Q: What does r²SCAN ΔSCF on r²SCAN+rVV10 geometries give for a Si atom (bonded to 2 N and 2 C) of intact adsorbed SiMe2(NMe2)2 on bare (110)-oriented tungsten surface (coverage 0.88 per nm²) (remark: its lab check passed, but had no case like this; at best metastable, as a reacted form is lower; the hole is probably overscreened in this small cell)?
A: The core-level Si 2p3/2 binding energy (from the Fermi level, calibrated to one measured line) is 102.06 eV.

Task: estimate the transition-state theory on HSE06-D3(BJ)//r²SCAN+rVV10 result for the reaction [C4H11O2Si]* + Mo(CO)6 → [C4H11O2Si]Mo(CO)5* + CO at a full inhibitor layer of butyltrihydroxysilane (bound by Si(nBu)(OH)3 + H* → SiC4H11O2* + H2O; 2.8 per nm²) on a-SiO₂ slab with 4.1 surface OH per nm² (1.45 nm² cell, gas at 10 Pa) (remark: not checked against measurements; an unconfirmed saddle; one patch of a glass that a learned potential made; the slab has a lower form; with estimated vibrations).
Answer: Arrhenius activation energy of the reaction from the adsorbed state (250 °C) 1.46 eV, log10 of the rate constant of the reaction from the adsorbed state in s⁻¹ (250 °C) -1.7, log10 of the reverse rate constant in s⁻¹ (250 °C) 8.1 and log10 of the reaction probability per collision (250 °C) -12.4

Task: estimate the PBEsol + Boltzmann transport with a constant mean free path result for the Ta-Rh compound TaRh₂ in Pnma (r2SCAN structure, axes b < a < c) (remark: not checked against measurements).
Answer: transverse orbital magnetoresistance Δρ/ρ (averaged over three axes, with field times mean free path at 100 T nm) 2.7 %, transverse orbital magnetoresistance Δρ/ρ (averaged over three axes, with field times mean free path at 1000 T nm) 83 %, longitudinal orbital magnetoresistance Δρ/ρ (averaged over three axes, with field times mean free path at 100 T nm) 0.98 % and longitudinal orbital magnetoresistance Δρ/ρ (averaged over three axes, with field times mean free path at 1000 T nm) 19 %

Q: What does r²SCAN+rVV10 give for Mg,O-codoped wurtzite GaN with 8.33% of the cation sites occupied by Mg and 8.33% of the anion sites by O (stress-free, one quasi-random Ga44Mg4N44O4 cell)?
A: The density is 5.836 g/cm³, the effective polar phonon frequency (perpendicular to c) is 544 cm-1 and the effective polar phonon frequency (along c) is 511 cm-1.

Q: What does r²SCAN+rVV10 give for single Sn atom on Se-deficient freestanding monolayer 1H-WSe₂, two neighbouring Se atoms removed from the top surface (where it lands from below) (remark: this method missed its lab check)?
A: The height above the sheet's mid-plane is -3.37 Å.

Task: estimate the r²SCAN+rVV10 result for Ca-doped m-ZrO₂ (P21/c), 6.25 cat% Ca, with 3.12% compensating O vacancies (clamped to the polar phase's (001) plane at -2% biaxial strain, in its own lowest orientation, one quasi-random Zr30Ca2O62 cell) (remark: the monoclinic phase is strongly distorted).
Answer: effective coordination number of Ca 5.9, mean bond length of Ca 2.251 Å, effective coordination number of Zr 6.4, mean bond length of Zr 2.114 Å, effective coordination number of O 3.3 and mean bond length of O 2.122 Å

Q: What does harmonic transition-state theory on r²SCAN+rVV10//rev-vdW-DF2 give for CH₃CHCHC* dissociation to CH₂CHCHC* + H* at the (111) surface of nickel (remark: the same calculation in rev-vdW-DF2 missed its lab check on barriers)?
A: The log10 of the forward rate constant in s⁻¹ (200 °C) is 9.9, the log10 of the forward rate constant in s⁻¹ (300 °C) is 10.3, the log10 of the forward rate constant in s⁻¹ (400 °C) is 10.6 and the log10 of the backward rate constant in s⁻¹ (300 °C, per site at unit coverages) is 5.7.

Q: What does transition-state theory on PBE0-D3(BJ) give for the gas-phase reaction Bi(OtBu)3 + H2O → Bi(OH)(OtBu)2 + tBuOH (remark: not checked against measurements; the barrier from the reactants' complex may be much higher)?
A: The log10 of the rate per molecule in s⁻¹ under 100 Pa of the co-reactant (200 °C) is -0.4, the log10 of the rate per molecule in s⁻¹ under 100 Pa of the co-reactant (300 °C) is 0.0 and the log10 of the rate per molecule in s⁻¹ under 100 Pa of the co-reactant (400 °C) is 0.2.

Task: estimate the transition-state theory with Eckart tunneling on PBE0-D3(BJ)//ωB97X-D3(BJ) result for the gas-phase reaction CH3CH2OH + SiH(NH2)3 → H2 + Si(NH2)3(OCH2CH3) (second reactant: a molecular model of a hydride on nitride; surface modeled: silicon nitride) (remark: not checked against measurements).
Answer: log10 of the rate constant in cm³ molecule⁻¹ s⁻¹ (100 °C, high-pressure limit) -28.8, log10 of the rate constant in cm³ molecule⁻¹ s⁻¹ (200 °C, high-pressure limit) -26.0, log10 of the rate constant in cm³ molecule⁻¹ s⁻¹ (300 °C, high-pressure limit) -24.2 and log10 of the rate constant in cm³ molecule⁻¹ s⁻¹ (400 °C, high-pressure limit) -22.8

Q: What does r²SCAN give for a Zn atom (neighbours O at 1.94, 2.02, 2.03, 2.15 and 2.31 Å; nearest metal In at 2.94 Å; 2.32 Å from the defect) at interstitial H (charge +1; as a hydroxyl; nearest metals Zn at 2.3 Å, In at 2.4 Å, Ga at 2.5 Å, Zn at 2.7 Å and In at 3.0 Å) in amorphous In-Ga-Zn oxide (In:Ga:Zn = 4:2:3) (remark: not checked against measurements; a learned potential made the glass; includes a lasting rearrangement of the glass; without the cell's charged background, about 0.2 eV higher per unit of positive charge; with the core hole its sign may differ)?
A: The initial-state Zn 1s binding-energy shift (relative to its element's mean in the defect-free film) is 0.35 eV and the initial-state Zn 1s binding-energy shift (relative to the same atom without the defect) is 0.27 eV.

Task: estimate the CCSD(T)//ωB97X-D3(BJ) result for gaseous MoCpCl (name: chloro(cyclopentadienyl)molybdenum) (remark: not checked against measurements).
Answer: vertical ionization energy 6.81 eV, adiabatic ionization energy 6.62 eV, vertical electron affinity 0.96 eV, adiabatic electron affinity 1.02 eV and anion vertical detachment energy 1.00 eV

Q: What does HSE06 give for carbon at the fluorine position in rhombohedral YOF in R3̄m?
A: The distance from the C atom to its nearest neighbour, O (charge +5) is 1.28 Å, the displacement of the C atom from the lattice site (charge +5) is 1.26 Å, the distance from the C atom to its nearest neighbour, O (charge +3) is 1.31 Å, the displacement of the C atom from the lattice site (charge +3) is 0.45 Å, the distance from the C atom to its nearest neighbour, O (charge +1) is 1.36 Å and the displacement of the C atom from the lattice site (charge +1) is 0.64 Å.

Task: estimate the a collision-limit estimate on ωB97M-V//PBE0-D3(BJ) result for the gas-phase reaction Ba(EtCp)2 → Ba(EtCp) + EtCp (remark: not checked against measurements).
Answer: log10 of an upper bound on the high-pressure rate constant in s⁻¹ (200 °C) -21.6, log10 of an upper bound on the high-pressure rate constant in s⁻¹ (300 °C) -14.2 and log10 of an upper bound on the high-pressure rate constant in s⁻¹ (400 °C) -9.0

Task: estimate the LC-ωPBE-D3(BJ)/SMD//B3LYP-D4 result for the aqueous cleavage of the Ge-O bond of GeH2(GeH3)-OH (a cluster model of germanium) by H2O2 (keeping its O-O bond) (3 further explicit waters, etchant at 1 mol/L, associative path) (remark: this method missed its lab check; the change with temperature is unreliable).
Answer: log10 of the Eyring rate per bond in s⁻¹ (80 °C, 1 mol/L of etchant) -3.2

Q: What does RPBE on r²SCAN geometries give for Cuᵢ migration in Ti₃SiC₂ in P6₃/mmc (remark: not checked against measurements)?
A: The migration barrier (within the (001) plane) is 0.35 eV, the upper bound on the migration barrier (in all three dimensions) is 6.42 eV and the solution energy at the highest saddle (against bulk Cu) is 1.13 eV.

Task: estimate the harmonic transition-state theory on rev-vdW-DF2 result for the reaction Ru(tmm)(CO)* → Ru(tmm)* + CO* on Ru(10-15) (tmm: trimethylenemethane) (remark: this method missed its lab check on barriers).
Answer: log10 of the forward rate constant in s⁻¹ (200 °C) 10.4, log10 of the forward rate constant in s⁻¹ (300 °C) 10.9, log10 of the forward rate constant in s⁻¹ (400 °C) 11.2 and log10 of the backward rate constant in s⁻¹ (300 °C, per site at unit coverages) 10.4

Task: estimate the LDA result for tetragonal (P42/nmc) HfO₂ co-doped with 6.25 at.% Mg and 12.5 at.% Ta (cation basis) (stress-free, one quasi-random Hf26Ta4Mg2O64 cell) (remark: not checked against measurements; the tetragonal cell is distorted, and is tetragonal only on average).
Answer: shortest edge of the pseudocubic cell 4.987 Å, middle edge of the pseudocubic cell 5.005 Å and longest edge of the pseudocubic cell 5.102 Å

Task: estimate the r²SCAN with HSE06 band edges result for a phosphorus interstitial defect in α-Si₃N₄ (in the growth that favours it most, with chemical potentials relative to the elements of 0 eV for P) (remark: a lower state may be missing; an unsure finite-size correction; not checked against measurements).
Answer: formation energy with Fermi level at valence band top (charge +3) 0.14 eV, formation energy with Fermi level at valence band top (charge -4) 25.42 eV and formation energy with Fermi level at valence band top (charge -5) 31.73 eV

Q: What does LDA give for polar orthorhombic (Pca21) HfO2 with Ce on 3.12% of the cation sites (stress-free, one quasi-random Hf31CeO64 cell) (remark: not checked against measurements)?
A: The Hill bulk modulus is 237 GPa and the Hill shear modulus is 118 GPa.

Q: What does HSE06 on r²SCAN geometries give for an O atom (neighbours Ga at 1.83 Å (which has 4 O), Ga at 1.87 Å (5 O), In at 2.22 Å (5 O); 3.32 Å from the defect) at an O vacancy (charge 0; the missing O was bonded to 2 In and 1 Zn; nearest metals In at 1.8 Å, In at 1.9 Å, Zn at 2.0 Å, Ga at 3.0 Å and Zn at 3.4 Å) in a-InGaZnO₄ (cooling rate 3 K/ps) (remark: such values missed their lab check; a learned potential made the glass)?
A: The quadrupole coupling C_Q of ¹⁷O is 5.13 MHz and the field-gradient asymmetry η is 0.77.

Task: estimate the transition-state theory on PBE0-D3(BJ) result for the gas-phase reaction W(NEtMe)6 → W(NHMe)(NEtMe)5 + C2H4 (remark: not checked against measurements).
Answer: log10 of the high-pressure rate constant in s⁻¹ (200 °C) -17.5, log10 of the high-pressure rate constant in s⁻¹ (300 °C) -12.2 and log10 of the high-pressure rate constant in s⁻¹ (400 °C) -8.4

Q: What does ωB97X-D3(BJ) give for gaseous ZrCl2(NEtMe)⁻ (singlet, anion of: dichloro(ethylmethylamido)zirconium)?
A: The Zr-Cl distance (center to ligand) is 2.410 Å, the Zr-N distance is 2.047 Å, the Cl-Zr-Cl angle is 124 degrees, the smallest Cl-Zr-N angle is 115 degrees and the largest Cl-Zr-N angle is 120 degrees.

Q: What does r²SCAN+rVV10 give for pyrrole adsorbed on a-HfO₂ slab with 6.7 surface OH per nm² (1.19 nm² cell) (remark: one patch of a glass that a learned potential made)?
A: The change in the cell's dipole moment on adsorption (positive if its positive end points outward) is 0.11 e Å, the zero-point correction to the adsorption energy is 0.05 eV and the harmonic entropy of adsorption (250 °C, 1 bar) is -161 J/(mol K).

Q: What does PBEsol give for a silicon interstitial defect in wurtzite ZnO in P6₃mc (in the lowest form on its migration path) (remark: a rival form or path lies close; not checked against measurements)?
A: The relaxation volume (charge +4, Fermi level at the valence band top) is 21.6 Å³ and the relaxation volume (charge +4, Fermi level at the conduction band bottom) is 27.9 Å³.